Calculated properties

| formula | case | theory | remark | result |
|---|---|---|---|---|
| gaseous tetramethoxohafnium (Hf(OMe)4) | C atom (bonded to 3 H and O; one of 4 alike), one molecule in free space | PBEsol ΔSCF on r2SCAN+rVV10 geometries | its lab check passed, but lacked some of these elements | C 1s BE (vs. E_vac, one-point calibration to experiment) 291.94 eV; shift in C 1s core ionisation energy relative to carbon attached to 4 H in CH₄ gas 1.10 eV |
| bare Ir(111) surface | C atom (bonded to 3 H and C; C-C 1.52 Å; 2.9 Å above the adsorbate-free surface's top heavy atom) of intact adsorbed AlEt3, adsorption density 0.98 nm⁻² | PBEsol ΔSCF on r2SCAN+rVV10 geometries | its lab check passed, but had no case like this; partly dissociated, with a bond stretched by over 18% | C 1s core-level binding energy (CLBE, Fermi-level reference, aligned to one measured peak) 284.02 eV |
| amorphous InGaZnO4 with 6.9 OH per nm² | C atom (bonded to 3 H and Al; one of 2 alike) of intact adsorbed AlMe2(OiPr), coverage 0.86 per nm² | r2SCAN ΔSCF on r2SCAN+rVV10 geometries | its lab check passed, but had no case like this; one small patch, and a learned potential made the glass; the surface is metastable, as it has a lower form; a bond of the surface opens | C 1s BE (vs. E_vac of the adsorbate-free surface, one-point calibration to experiment) 288.06 eV |
| Si0.5Ge0.5(100)-(2×1), with one H on each dimer atom | C atom (in C5H11O2; bonded to 4 C) of reacted tBuCOOH (turned into C5H11O2 (with H from the slab, on Si)), coverage 0.82 per nm² | HSE06 ΔSCF on r2SCAN+rVV10 geometries | one random arrangement of the alloy; other products may be lower | C 1s BE (vs. E_vac of the adsorbate-free surface, one-point calibration to experiment) 289.97 eV |
| OH-terminated α-cristobalite SiO₂(101) bearing 4.9 single Si–OH groups per square nanometer | C atom (in C3H10NOSi; bonded to 3 H and N; one of 2 alike) of the adsorbed product of the step O-SiMe2(NMe2)* + H2O → O-SiMe(NMe2)(OH)* + CH4 (earlier: SiMe2(NMe2)2 binds at O-H and loses NMe2 as HNMe2), adsorption density 0.61 nm⁻² | HSE06 ΔSCF on r2SCAN+rVV10 geometries | its lab check passed, but had no case like this; the product may have lower forms | C 1s BE (vs. E_vac of the adsorbate-free surface, one-point calibration to experiment) 291.08 eV |
| hydroxylated α-Al₂O₃(0001) (15.3 bridging OH/nm²) | C atom (in C4H10Al; bonded to 3 H and C; one of 2 alike) of the adsorbed product of the step O-H* + AlEt3 → O-AlEt2* + C2H6, adsorption density 0.73 nm⁻² | HSE06 ΔSCF on r2SCAN+rVV10 geometries | its lab check passed, but had no case like this; the product may have lower forms | C 1s BE (vs. E_vac of the adsorbate-free surface, one-point calibration to experiment) 288.78 eV |
| bare, unpassivated (001) surface of the C54 polymorph of TiSi₂ | C atom (bonded to 2 H, C and S) of intact adsorbed BuSH, adsorption density 0.64 nm⁻² | RPBE ΔSCF on r2SCAN+rVV10 geometries | its lab check passed, but had no case like this; the thin slab distorts; the surface is metastable, as it has a lower form | C 1s core-level binding energy (CLBE, Fermi-level reference, aligned to one measured peak) 285.67 eV |
| hydroxylated monoclinic HfO₂ (1̄11) facet with 2.3 terminal OH and 2.3 μ-OH groups per nm² | C atom (in C9H24HfN3O3; bonded to 3 H and N; one of 3 alike) of the adsorbed product of the step O-Hf(NEtMe)3* + O3 → O-Hf(NEtMe)2(NMeCHMe-OOOH)* (earlier: Hf(NEtMe)4 binds at O-H and loses NEtMe as HNEtMe), adsorption density 0.76 nm⁻² | HSE06 ΔSCF on r2SCAN+rVV10 geometries | its lab check passed, but had no case like this; the product may have lower forms | C 1s BE (vs. E_vac of the adsorbate-free surface, one-point calibration to experiment) 290.84 eV |